| Compound | System | Theory | Remark | Unrelaxed removal energy of neutral AlF (all atoms fixed) [eV] |
|---|---|---|---|---|
| rearranged form of amorphous Al2O3 with F | recoil ejection of AlF from the surface, kick along the outward normal to the group AlF as a whole, which has 3 Al-O bonds to the surface and whose Al lies 1.40 Å below the highest atom, 1.11 nm² cell at 0 K | r2SCAN | not checked against measurements; a learned potential made the glass | 10.83 |